Simulation summary

[PBEsol on HSE06 geometries] 4H-SiC (P63mc), Mo on Si's site, 4H polytype, charge 0, spin 1, on the quasi-cubic site of Si, about C3v symmetry: total spin population on the C atoms = 0.29 electrons, total spin population on the Mo atoms = 1.40 electrons, total spin population on the Si atoms = 0.31 electrons